Simulation summary

| Crystal | Space group | Theory | Bulk modulus [GPa] |
|---|---|---|---|
| CaY2VO6 | P1 | r²SCAN+U | 135 |
| MnRhPt6 | P4/mmm | DFT (r2SCAN) | 244 |
| triclinic C₁₆H₁₆Ag₂F₆N₂O₆S₄ | P-1 | r²SCAN+rVV10 | 16 |
| orthorhombic Ag₅VS₄F₂ | Amm2 | DFT (r2SCAN) | 58 |
| orthorhombic TbCuB₅O₁₀ | Ibam | DFT (r2SCAN) | 139 |
| hexagonal Y₃RhPd₂In₃ | P-62m | DFT (r2SCAN) | 98 |
| Ni9Ga2Te | P4/mmm | DFT (r2SCAN) | 190 |
| orthorhombic Ca₂AgAu | Pmc2₁ | DFT (r2SCAN) | 46 |